Formula & Symmetry & System & Theory & Result \\
\hline
B2 RhAl & - & (110) facet, thickness t = 4.2 Å & PBEsol & near-Fermi-level density of states (DOS, window half-width ≈ 0.2 eV) 0.577 states/eV per atom \\
FeNiB$_2$ & - & (010) slab, film thickness ~7 Å, plane indexed on the ordered lattice, Pd replacing the outermost Fe atoms & PBEsol & near-Fermi-level density of states (DOS, window half-width ≈ 0.2 eV) 0.439 states/eV per atom; spin polarization near the Fermi level 1.73 %; maximum site-projected spin moment 0.808 Bohr magnetons \\
TaW$_2$N$_3$ & P-62c & (10-10) facet, thickness t = 13.0 Å & PBEsol & near-Fermi-level density of states (DOS, window half-width ≈ 0.2 eV) 0.515 states/eV per atom \\
orthorhombic Ag$_3$Sn & - & - & PBEsol+SOC & near-Fermi-level density of states (DOS, window half-width ≈ 0.2 eV) 0.275 states/eV per atom \\
Ru$_2$N & R-3m & (11-20) facet, thickness t = 6.9 Å & r²SCAN & near-Fermi-level density of states (DOS, window half-width ≈ 0.2 eV) 1.004 states/eV per atom \\
Ni$_3$Sn$_3$Bi & Cm & (010) facet, thickness t = 6.1 Å & r²SCAN & near-Fermi-level density of states (DOS, window half-width ≈ 0.2 eV) 0.600 states/eV per atom \\
Ru5Rh2 & C2/m & (100) surface, 13.2 Å film & r²SCAN & near-Fermi-level density of states (DOS, window half-width ≈ 0.2 eV) 1.159 states/eV per atom \\
In3P2As & I4/mmm & - & PBEsol & near-Fermi-level density of states (DOS, window half-width ≈ 0.2 eV) 0.502 states/eV per atom; G$_{VRH}$ 37.17 GPa; Young's modulus E in the Hill approximation 96.75 GPa; elastic tensor component C$_{11}$ 130.9 GPa; elastic tensor component C$_{12}$ 77.29 GPa; elastic tensor component C$_{13}$ 36.00 GPa \\
SnSi & I-4m2 & (100) surface, 16.1 Å film & PBE & near-Fermi-level density of states (DOS, window half-width ≈ 0.2 eV) 0.423 states/eV per atom \\
Ti & - & (10-10) slab, t ≈ 10 Å, outermost Ti atoms replaced with Al & PBE & near-Fermi-level density of states (DOS, window half-width ≈ 0.2 eV) 1.258 states/eV per atom \\
Cu & - & (110) facet, thickness t = 19.3 Å & PBE & near-Fermi-level density of states (DOS, window half-width ≈ 0.2 eV) 0.325 states/eV per atom \\
ScAu$_3$ & P6$_3$/mmc & - & LDA & near-Fermi-level density of states (DOS, window half-width ≈ 0.2 eV) 0.524 states/eV per atom \\